{"formula": "CH₃CH(CH₂)CH₃ adsorbed on Al-terminated θ-CuAl₂(001)", "case": "1.46 nm² cell", "xc": "rev-vdW-DF2", "work function (0.7 per nm²) [eV]": 4.05, "mean Bader charge per adsorbate (0.7 per nm²) [e]": -0.74, "work function (1.4 per nm²) [eV]": 4.07, "mean Bader charge per adsorbate (1.4 per nm²) [e]": -0.73, "work function (2.7 per nm²) [eV]": 4.04, "mean Bader charge per adsorbate (2.7 per nm²) [e]": -0.72}
{"formula": "free-standing Hf₀.₅Zr₀.₅O₂ slab (parent phase: polar orthorhombic Pca21, orientation: (001), cation layers: 6)", "case": "polar axis c, Hf and Zr in alternate planes, at +1.5% biaxial strain, bare, faces named by its polarization as cut", "xc": "r2SCAN+rVV10", "remark": "not checked against measurements; the film left that phase as it relaxed, and what it became depends on the search", "spacing between cation layers 1 and 2 (counted from the polarization's positive face) [Å]": 2.226, "spacing between cation layers 2 and 3 (counted from the polarization's positive face) [Å]": 2.812, "spacing between cation layers 3 and 4 (counted from the polarization's positive face) [Å]": 2.268, "spacing between cation layers 4 and 5 (counted from the polarization's positive face) [Å]": 2.812, "spacing between cation layers 5 and 6 (counted from the polarization's positive face) [Å]": 2.225}